Computed values

When O bound to the Nb vacancy in NbAl3 (niobium trialuminide) [I4/mmm, tetragonal] (O coordination: 4 Al, incl. E_f(V_Nb) vs. elemental Nb, O source: H2O, H2 released) is calculated with PBEsol on rescaled r2SCAN geometries (remark: not checked against measurements), the solution energy without ZPE correction is 1.65 eV and the energy of dissolution (r2SCAN ZPVE included) is 1.42 eV. We ran optB86b-vdW on r2SCAN geometries on the Ta_i defect in CoSi2 (cobalt disilicide) [Fm-3m, cubic] (remark: not checked against measurements) and found that its Ta defect formation energy (reference: elemental bulk Ta) is 0.36 eV. We ran PBEsol on r2SCAN geometries on the Co_Ni defect in NiSi (nickel monosilicide) [Pnma, orthorhombic] (remark: not checked against measurements) and found that its E_sol(Co), μ_Co = E_bulk(Co), μ_Ni = E_bulk(Ni) is -0.21 eV. We ran optB86b-vdW on r2SCAN geometries on the Si_N defect in NbN (niobium mononitride) [P-6m2, hexagonal] (remark: not checked against measurements) and found that its Si impurity formation energy, referenced to bulk Si and N2 is 5.71 eV. We ran rev-vdW-DF2 on r2SCAN+rVV10 geometries on one Xe atom in a-SiO2 (most favorable site in one cell, center to nearest glass atom 3.06 Å before insertion, shortest contact after insertion 3.18 Å for Xe–O) (remark: not checked against measurements; a learned potential made the glass) and found that its ΔE_sol (free gas → dissolved state, negative if exothermic) is -0.06 eV. We ran PBEsol on rescaled r2SCAN geometries on the C_i defect in IrSi (iridium monosilicide) [Pnma, orthorhombic] (energetically preferred site, surrounded by 3 Ir and 2 Si, C chemical potential from diamond) (remark: not checked against measurements) and found that its solution energy without ZPE correction is 2.59 eV. We ran PBEsol on r2SCAN geometries on the Al_Mo defect in MoN (molybdenum mononitride) [Pnma, orthorhombic] (Δμ_i ≤ 0 and vacancy E_f ≥ 0 as the only bounds on the rich limits, no limits from other compounds) (remark: not checked against measurements; the perfect host can distort, which makes this less sure) and found that its dissolution energy of Al from bulk Al (Mo-rich) is -0.26 eV and its dissolution energy of Al from bulk Al (N-rich) is -1.34 eV. When Mn on N's site in TiN [Fm-3m] (rich limits set by the pure elements or spontaneous vacancies, ignoring other compounds) is calculated with DFT (r2SCAN) (remark: not checked against measurements), the dissolution energy of Mn from bulk Mn (Ti-rich) is 5.19 eV and the dissolution energy of Mn from bulk Mn (N-rich) is 7.41 eV.